{"formula": "the reaction AlH3(N(CH3)3)* → AlH3* + N(CH3)3* on Ru(0001) precovered with 5.9 Cl per nm²", "case": "1.02 nm² cell", "xc": "rev-vdW-DF2", "remark": "the barrier may be too high, as the path starts above the reactants' lowest state", "d(Al–N) at the transition state for the bond being cleaved [Å]": 2.99, "TS imaginary mode frequency with a frozen slab (absolute value) [cm-1]": 48, "net Bader charge of the adsorbate at the transition state [e]": 0.64, "zero-point energy contribution to the forward activation barrier [eV]": -0.05}